r2SCAN+rVV10 gives La₄SnPSe₂ in P2/m a permittivity at 633 nm (ε1) of 5.3 and a permittivity at 633 nm (ε2) of 6.8.

r2SCAN gives Pd8Sn in I4/mmm a permittivity at 633 nm (ε1) of -11 and a permittivity at 633 nm (ε2) of 18.

r2SCAN gives BaRhPtGe₂ in I4̄m2 a permittivity at 633 nm (ε1) of -0.84 and a permittivity at 633 nm (ε2) of 15.

r2SCAN gives YTaRu₂ in Fm3̄m a permittivity at 633 nm (ε1) of -0.18 and a permittivity at 633 nm (ε2) of 20.

r2SCAN predicts that Ca₂IrCu₃ in R3̄m has a permittivity at 633 nm (ε1) of -4.1 and a permittivity at 633 nm (ε2) of 26.

r2SCAN predicts that Sc₃MgAg₂ in P4/mmm has a permittivity at 633 nm (ε1) of -3.7 and a permittivity at 633 nm (ε2) of 11.

r2SCAN predicts that NbNiRuPt in Pmmm has a permittivity at 633 nm (ε1) of 3.3 and a permittivity at 633 nm (ε2) of 47.

r2SCAN predicts that YSc₂AuO in P4/mmm has a permittivity at 633 nm (ε1) of 3.0 and a permittivity at 633 nm (ε2) of 18.